compound, space group, case, theory, γ_surf [J/m^2]
paramontroseite VO2, Pnma, "(001) surface, ending in O over O and V", DFT-r2SCAN, 0.53
SrBr2, Pnma, "(001) surface, ending in half a plane of Br over Sr, half a plane of Br and 2 Br", r2SCAN+rVV10, 0.30
Mg3Nb6O11(10-10), P-3m1, terminated by a half-occupied layer of O over MgO, DFT-r2SCAN, 1.77
orthorhombic MnP(101), Pnma, terminated by P over P and 2 Mn, DFT-r2SCAN, 1.19
Cs3Nb2Cl9, P63/mmc, "(10-10) surface, ending in half a plane of CsCl over 2 Cl, CsNb, Cl, 2 Cl, Cl, CsNb, 2 Cl and CsCl", r2SCAN+rVV10, 0.18
Al2N2O3SiSr(010), P212121, "terminated by Sr over N (out of AlN), Al (out of AlN) and O", DFT-r2SCAN, 2.23
CuS2Y(101), Pnma, terminated by S over Cu, DFT-r2SCAN, 0.55
CuEr3S7Si(11-20), P63, "terminated by Er (out of ErS) over Er, S (out of ErS) and 2 S", DFT-r2SCAN, 0.96